Simulation summary

A Zn atom (bonded to 4 O; 3.98 Å from the defect) at an O vacancy (charge 0; the missing O was bonded to 2 In and 1 Ga; nearest metals In at 1.9 Å, In at 2.0 Å, Ga at 2.9 Å, Zn at 3.9 Å and Zn at 4.0 Å) in underdense amorphous InGaZnO4 of density 5.53 g/cm³ was studied in HSE06 on r²SCAN geometries (remark: such values missed their lab check; a learned potential made the glass; the sign means little, as η is near 1), where its C_Q (e²qQ/h) of ⁶⁷Zn equals 23.2 MHz.